Simulation summary

H-elimination step SiH$_2$N(C(CH$_3$)(NCH$_3$))(CH$_3$)(ad) → SiHN(C(CH$_3$)(NCH$_3$))(CH$_3$)(ad) + H(ad) on Ni(111) | RPBE//rev-vdW-DF2 | intrinsic activation energy of the surface step, from the adsorbed reactant: 0.46 eV
bond scission of adsorbed CH$_2$C(N)CH$_2$O that gives CH$_2$C(CH$_2$)N* and O* on copper (111) | optB88-vdW//rev-vdW-DF2 (remark: the same calculation in rev-vdW-DF2 missed its lab check) | intrinsic activation energy of the surface step, from the adsorbed reactant: 1.13 eV
bond scission of adsorbed RuH(PF$_3$) that gives Ru(PF$_3$)* and H* on ruthenium (0001) | rev-vdW-DF2 (remark: this method missed its lab check; a bond is so stretched that an adsorbate may be little more than its pieces; a ligand is bound by another atom than usual) | intrinsic activation energy of the surface step, from the adsorbed reactant: 0.17 eV
*CH$_3$CCHCCH → *CH$_2$CCHCCH + *H on the Co/Si-terminated CoSi(100) facet | rev-vdW-DF2 (remark: this method missed its lab check) | intrinsic activation energy of the surface step, from the adsorbed reactant: 0.90 eV
elementary step Ir(CH$_2$CHCH)* + * → Ir* + CH$_2$CHCH* on Ir(211) | optB88-vdW//rev-vdW-DF2 (remark: the same calculation in rev-vdW-DF2 missed its lab check) | intrinsic activation energy of the surface step, from the adsorbed reactant: 0.74 eV
the reaction SiClOC(CH3)(CHC(CH3)(O))* → acac* + SiCl* on Si-terminated MnP-type RhSi(011) (axes b < a < c), acac: acetylacetonate | optB88-vdW//rev-vdW-DF2 (remark: the same calculation in rev-vdW-DF2 missed its lab check) | intrinsic activation energy of the surface step, from the adsorbed reactant: 1.34 eV
SiCl* → Cl* + Si* on Ni/Si-terminated NiSi(111) | RPBE//rev-vdW-DF2 | intrinsic activation energy of the surface step, from the adsorbed reactant: 0.76 eV
breakdown of SiH$_2$N(CH$_3$)$_2$ already adsorbed on molybdenum (110) into N(CH$_3$)$_2$* and SiH$_2$* | rev-vdW-DF2 (remark: this method missed its lab check) | intrinsic activation energy of the surface step, from the adsorbed reactant: 0.44 eV
the reaction CHNH2* → NH2* + CH* on W(110) | RPBE//rev-vdW-DF2 | intrinsic activation energy of the surface step, from the adsorbed reactant: 0.45 eV
surface reaction CH$_3$NH$_2$(ads) → CH$_3$NH(ads) + H(ads) on ScSi(010) with mixed Sc/Si termination (c < a < b) | RPBE//rev-vdW-DF2 (remark: the program warned about an electronic state) | intrinsic activation energy of the surface step, from the adsorbed reactant: 1.19 eV
reaction Al(CH3CH(CH2)CH3)2(CH3)* → Al(CH3CH(CH2)CH3)(CH3)* + CH3CH(CH2)CH3* on Al-terminated Al3Ta(110) | rev-vdW-DF2 (remark: this method missed its lab check; a bond is so stretched that an adsorbate may be little more than its pieces; the saddle has no imaginary mode on a rigid slab; the path may not begin at the reactant's pose) | intrinsic activation energy of the surface step, from the adsorbed reactant: 0.34 eV
bond scission of adsorbed CH$_3$NC(CH$_3$)NC that gives CH$_2$NC(CH$_3$)NC* and H* on rhodium (111) | r2SCAN+rVV10//rev-vdW-DF2 (remark: the same calculation in rev-vdW-DF2 missed its lab check; the slab's lower magnetic state isn't used) | intrinsic activation energy of the surface step, from the adsorbed reactant: 0.49 eV